DFT results

gas-phase ligand exchange Ir(CH2CHCHCH2)Cp + AlCl3 → Ir(CH2CHCHCH2)Cl + AlCpCl2 / ωB97X-D3(BJ) / ΔS<sub>rxn</sub> at 298 K and 1 bar 40.1 J/(mol K) / ΣZPE(products) − ΣZPE(reactants) -1.4 kJ/mol
a Ge dangling bond (backed by three Ge) with added OH near the interface of GeO2 on Ge(001), 1.4 Å into the Ge from interface 2 / DFT-HSE06 (remark: one site in one model; the site was built around H, so may be tight; a lower structure may be missing; the passivant also bonds to other atoms; its depth differs with its charge; not checked against measurements) / ΔE<sub>pass</sub> vs. O<sub>2</sub> and H<sub>2</sub> molecules, Fermi level at the Ge midgap (exothermic < 0) -2.58 eV / ΔE<sub>pass</sub> (from H<sub>2</sub>O, 1/2 H<sub>2</sub> released, E<sub>F</sub> at Ge midgap, negative if exothermic) 0.03 eV
transition state of the gas-phase ligand exchange Mo((CH3)3CN)2Cl2 + Si2H6 → MoH((CH3)3CN)2Cl + SiH3SiH2Cl, via the spin-singlet route / ωB97X-D3(BJ) / d(Si–Cl) of the forming bond 2.33 Å / Mayer's bond order for the nascent silicon-chlorine bond 0.66
beta-silicon nitride, carbon–carbon complex (C<sub>Si</sub>–C<sub>Si</sub>), M<sub>tot</sub> = 0 μ_B at q = -2, M<sub>tot</sub> = 1 μ_B at q = -3, metastable state at q = -2 / DFT-HSE06 (remark: it has rearranged away from the named sites; one charge is never the lowest (negative U); other motions may carry the capture; the carrier changes its orbital on the way; one vibration describes it poorly; such barriers missed their lab check, and real ones can be far lower) / nonradiative hole capture barrier in the Marcus approximation, charge state -3 before capture 0.30 eV
scission of Al(CH<sub>3</sub>)<sub>2</sub>Cl* into Al(CH<sub>3</sub>)Cl* and CH<sub>3</sub>* on Al-terminated θ CuAl<sub>2</sub> (001), precovered with 2.2 1-(dimethylamino)-2-propanolate per nm², 1.83 nm² cell, dmap: 1-dimethylamino-2-propoxide / rev-vdW-DF2 (remark: the surface itself rearranges; the layer rearranges into a higher form than its reference, and a lower one may exist; getting through the layer probably has a higher barrier) / r(Al···C) of the scissile bond in the transition structure 2.66 Å / imaginary frequency of the transition state (magnitude, rigid slab) 57 cm^-1 / net atomic Bader charges summed over the adsorbate in the transition state -1.38 e / ΔE<sub>ZPE</sub>‡ for the forward reaction -0.06 eV
adsorbed AlH(N(CH<sub>3</sub>)<sub>2</sub>)2 on NiAl(100) with Al termination / detailed balance with unit sticking on optB88-vdW//rev-vdW-DF2 (remark: the same calculation in rev-vdW-DF2 missed its lab check on binding energies) / log10 of the desorption rate constant in s⁻¹ at 200 °C -17.0 / log10 of the desorption rate constant in s⁻¹ at 300 °C -10.6 / log10 of the desorption rate constant in s⁻¹ at 400 °C -6.1
In<sub>2</sub>O<sub>3</sub> glass, reaction In-O + H2S → In-SH + H-O of one molecule with one In-O bond, at one 2.36 Å bond picked for a low transition state, with the attacked In bonded to 6 O, and the leaving O to 4 In at angles of 93°, 93° and 134° to the bond, before the molecule comes / r²SCAN+rVV10 (remark: a learned potential made the glass) / net Bader charge of the indium atom under attack 1.94 e / QTAIM charge of the leaving O atom -1.28 e
O_i in a-In-Ga-O (In:Ga = 1:5), site where it relaxes to a peroxide ion at charge 0, O bonded to Ga (2.00, 2.02 Å) and its partner O to Ga (1.86 Å), In (2.52 Å), E<sub>F</sub> at the conduction band bottom, against ½O<sub>2</sub> / DFT-HSE06 (remark: a learned potential made the glass; not checked against measurements, and a related check on crystals missed; a single hole may be bound too weakly; one site in one model; includes a lasting rearrangement of the glass) / energy required to form the defect in charge state -1 0.21 eV